monazite-type strontium selenate, (001) slab, thickness t = 10.4 Å by HSE -> EA 2.81 eV
RhNi4Cu4 in I4/mmm by GGA-PBEsol -> DOS within ~0.2 eV of EF 1.342 states/eV per atom, degree of spin polarisation around EF -16.66 %, largest atomic spin magnetic moment 0.132 μ_B
SrPdSb in I4_1md, neutral V_Sr center, 30 atoms/cell by HSE03 -> DOS within ~0.4 eV of EF 0.447 states/eV per atom
NaBa2RuO6, (110)-cut slab, thickness ~12 Å, S replacing the outermost O atoms by GGA-PBEsol -> average nearest-neighbor distance ⟨dNN⟩ 2.102 Å, thickness between the outermost atoms 12.95 Å, substituent–host nearest-neighbor distance in the film 2.411 Å